Calculated properties

4H-SiC, K-on-C substitution, 4H polytype, hexagonal (h) C site, charge +1, 2 unpaired electrons, no free-carrier scattering, averaged over directions by PBEsol (partly with r2SCAN force constants) + T-matrix and Boltzmann transport (remark: the same calculation in r2SCAN missed its lab check on dopants that give free carriers; the defect's scattering is probably a little low; leaves out scattering by the defect's spin or reorientation; rough, as it's largely extrapolated to long waves; from a small supercell, whose images affect the defect strongly; sensitive to a small gap between the defect's levels) → κ$_L$ at 300 K with 1 × 10²¹ defects/cm³ 47.5 W/mK
rutile SnO$_2$, Cu interstitial, charge +2, 1 unpaired electron, no free-carrier scattering, 1e20 defects/cm³ by r2SCAN + T-matrix and Boltzmann transport (remark: this method missed its lab check on dopants that give free carriers; the defect's scattering is probably a little low; leaves out scattering by the defect's spin or reorientation) → κ$_L$ (⊥ c, 300 K) 25.6 W/mK, c-axis lattice thermal conductivity κ$_L$ at 300 K 38.2 W/mK
zincite (ZnO), Ag-on-Zn substitution, charge -1, no free-carrier scattering, 1e20 defects/cm³, averaged over directions by r2SCAN + T-matrix and Boltzmann transport (remark: this method missed its lab check on dopants that give free carriers; rough, as an atom is too loosely held to be harmonic) → LTC at 300 K with the defect modelled solely by its mass difference ΔM 42.6 W/mK
cubic InP (space group F$\bar{4}$3m, no. 216), K-on-In substitution, charge -2, K relaxed off the site, no free-carrier scattering, 1e20 defects/cm³ by HSE06 (partly with r2SCAN force constants) + T-matrix and Boltzmann transport (remark: the same calculation in r2SCAN missed its lab check on dopants that give free carriers) → LTC at 300 K with the defect modelled solely by its mass difference ΔM 41.6 W/mK